Computed values

Calculations on the (010) surface of Ba2SnS4 (Ama2) (ending in half a plane of Ba over S, from the bulk band edges) with DFT-HSE06 yield an E<sub>vac</sub> − E<sub>VBM</sub> of 4.99 eV.

With DFT-HSE06, we obtain for the (110) facet of NiSi<sub>3</sub>P<sub>4</sub> (I-42m) (terminated by NiSiP<sub>2</sub> over Si<sub>2</sub>P<sub>2</sub>, from the bulk band edges) an E<sub>vac</sub> − E<sub>VBM</sub> of 5.66 eV.

Calculations on the (010) surface of Sr2ScNbO6 (P21/c) (ending in 2 O over Sr2ScNbO2, from the bulk band edges) with DFT-HSE06 yield an E<sub>vac</sub> − E<sub>VBM</sub> of 7.32 eV.

Calculations on the (10-1) facet of MoCu<sub>2</sub>O<sub>5</sub> (C2/m) (terminated by O over O, from the bulk band edges) with DFT-r2SCAN yield an E<sub>vac</sub> − E<sub>VBM</sub> of 6.80 eV.